Simulation summary

Formula, Space group, Case, Method, Result
TaPt₂Pd, "Pmmn, No. 59", biaxially strained by +1.6% in the (001) plane, MS-B86bl, DOS near EF (about ±0.2 eV) 0.464 states/eV per atom
Sc₃PtNi₂, "P4/mmm, No. 123", -, HSE06, theoretical band gap 0.00 eV
W₂B₃, "Cmcm, No. 63", keeping the Cr₂B₃ lattice, PBEsol, Debye temperature ΘD from the average sound velocity 746.9 K
ScRhH₆, "R3̄m, No. 166", -, PET-OMat-S (machine-learned potential), V/N 7.4 Å3/atom
Ce₃ZnN, "P4/mmm, No. 123", -, LDA, DOS near EF (about ±0.2 eV) 2.373 states/eV per atom
Zn7Ni, Fm-3m, -, SCAN+rVV10, DOS near EF (about ±0.2 eV) 0.220 states/eV per atom
SrOsF₆, "R3̄m, No. 166", keeping the BaOsF₆ lattice, LDA, magnetic moment 0.25 μB/atom
Sr₄CaZn, "P4/mmm, No. 123", -, PBEsol, V/N 41.6 Å3/atom